amorphous SiO$_{2}$ film with W(110) top and bottom electrodes and 1.8 × 10¹⁴ cm⁻² of extra oxygen, Si atom (bonded to 2 O at 1.68 to 1.70 Å, 1 Si at 2.39 Å and 2 W at 2.52 to 2.74 Å; 2.0 Å into the amorphous SiO2 from the electrode's outer plane) in a stack by LAK ΔSCF on r²SCAN geometries (remark: atoms' shifts narrowly missed their lab check; one small model of the interface; the stack has a lower, rebuilt form; the oxide's binding energies are probably too high) -> E$_{B}$(Si 2p) relative to E$_{F}$, calibrated to one measured peak 101.19 eV
amorphous SiO2 with 4.1 OH per nm², reaction OH* + toluidine → C7H8N* + H2O (toluidine = p-toluidine), 1.45 nm² cell by HSE06-D3(BJ)//r²SCAN+rVV10 (remark: not checked against measurements; one patch of a glass that a learned potential made; the slab has a lower form) -> reaction energy from the separated reactants to the adsorbed products -0.61 eV, ΔE, separated reactants → separated products -0.11 eV, by-product desorption energy 0.50 eV
SiI3 adsorbed on Mo(110) by RPBE//rev-vdW-DF2 (remark: the same calculation in rev-vdW-DF2 missed its lab check; some starts fell apart, so it may be short-lived) -> formation energy (gas-phase references: HI, SiH$_{4}$, H$_{2}$) -2.80 eV
beta-Si3N4 [P63/m], Cr migration by the interstitial mechanism, path: the lowest for long-range travel along one line, charge +1 by r2SCAN meta-GGA (remark: not checked against measurements) -> diffusion barrier 0.14 eV, activation volume for migration (positive when the barrier increases with pressure) 0.1 Å³
3.5 B atoms per nm² between two hcp Ru(0001) crystals, lower layer first, close-packed rows parallel by r2SCAN meta-GGA (remark: an idealized interface) -> average Bader charge per B atom in the interlayer -0.12 e, nearest-neighbor B-Ru distance (shortest) 2.05 Å
In-Zn-O in the amorphous phase (In:Zn at. ratio 1:3), O atom (neighbours Zn at 1.88 Å (which has 3 O), Zn at 2.05 Å (4 O), Zn at 2.06 Å (4 O), In at 2.19 Å (6 O); 3.36 Å from the defect) at an O vacancy holding one H (charge +1; as H on metal; the missing O was bonded to 1 In and 3 Zn; nearest metals Zn at 1.9 Å, Zn at 1.9 Å, Zn at 2.5 Å, In at 2.7 Å and In at 3.3 Å) by LAK on r²SCAN geometries (remark: such values missed their lab check; a learned potential made the glass; the structure isn't a minimum in HSE06) -> ¹⁷O quadrupole coupling constant (C_Q) -2.53 MHz, quadrupolar asymmetry parameter η$_{Q}$ 0.62
4H-silicon carbide [P6$_{3}$mc], nearest-neighbor V$_{C}$–P$_{Si}$ pair, 4H polytype, charge +2, spin 1/2, on the quasi-cubic site of C and the quasi-cubic site of Si, about C3v symmetry, nucleus: Si with 4 C at 1.87 to 1.88 Å, 5.16 Å from the atom with the most spin by r²SCAN on HSE06 geometries -> spin-up minus spin-down electron count in the atom's Voronoi cell 0.004 electrons
diamond cubic Si [Fd-3m], Zn on Si's site next to interstitial Li, net spin 1 μB at charge 0 and 0 μB at charge -1 by DD-r²SCAN (remark: from an extrapolated curve; such barriers missed their lab check, and real ones can be far lower) -> classical barrier for electron capture at charge state 0 (configuration-coordinate diagram) 0.92 eV, Marcus electron-capture barrier, q = 0 1.95 eV, hole capture barrier from Marcus theory (initial charge state -1) 0.06 eV